Calculated properties

Task: estimate the r2SCAN result for the (010) monoclinic CuSnSbSe₃ surface [P2₁/m] (slab thickness = 8.0 Å).
Answer: electron affinity 4.36 eV

Task: estimate the PBEsol result for the (001) orthorhombic caesium permanganate surface (slab thickness = 11.9 Å).
Answer: electron affinity 5.10 eV

Q: What does r2SCAN give for the (100) tetragonal CsAuH₃ surface [I4/mmm] (slab thickness = 6.2 Å)?
A: The electron affinity is 1.64 eV.

Task: estimate the r2SCAN result for an isolated sheet of trigonal Li₂PdBr₆ [P3̄1m] (2-layer-thick film).
Answer: electron affinity 5.85 eV

Task: estimate the HISS result for the (001) surface of triclinic calcium carbonate (CaCO₃) [P1̄] (slab thickness = 18.7 Å).
Answer: electron affinity 0.79 eV

Q: What does r2SCAN give for the (110) orthorhombic Cu₂CdSiS₂Se₂ surface [Fmm2] (slab thickness = 13.9 Å)?
A: The electron affinity is 4.84 eV.

Task: estimate the r2SCAN result for the (010) monoclinic AgBi₂S₃F surface [P2₁/m] (slab thickness = 9.8 Å).
Answer: electron affinity 3.58 eV

Q: What does rev-vdW-DF2 give for the (001) tetragonal CsLiI₂ surface [P4/nmm] (slab thickness = 10.5 Å)?
A: The electron affinity is 1.84 eV.

Task: estimate the HSEsol result for the (100) K2NiF4-type calcium orthosilicate surface (slab thickness = 8.9 Å).
Answer: electron affinity 1.25 eV

Task: estimate the r2SCAN+rVV10 result for an isolated sheet of Zr₂TiS₃Se₃.
Answer: electron affinity 5.50 eV

Q: What does r2SCAN give for the (010) monoclinic InGa₂As₂Sb surface [Cm] (slab thickness = 10.5 Å)?
A: The electron affinity is 3.97 eV.

Q: What does PBEsol give for the (112̄0) trigonal Ge₃Si₂C surface [P3m1] (slab thickness = 3.7 Å)?
A: The electron affinity is 4.36 eV.

Q: What does r2SCAN give for a (100)-cut slab of Fr₂SnI₄ (around 9 Å in thickness, indices relative to the ordered structure's axes, outermost I exchanged for Br)?
A: The electron affinity is 3.16 eV.

Q: What does HSE06 give for a Si-on-C substitution in a sheet of LiCN₄H₂O (1 in every 4 substituted) (remark: doubtful)?
A: The electron affinity is 1.43 eV.

Task: estimate the HSE06 result for the (010) surface of TiSiO4 [P21/c] (8.8 Å film).
Answer: electron affinity 4.89 eV

Task: estimate the PBEsol result for the (010) surface of RbGeF2Cl [P21/m] (9.0 Å film).
Answer: electron affinity 2.44 eV